| Formula | Symmetry | Functional | DOS within ~0.2 eV of EF [states/eV per atom] |
|---|---|---|---|
| NiCuIn | P3m1 | GGA-PBEsol | 0.471 |
| Hf3MoN2 | Amm2 | GGA-PBE | 0.483 |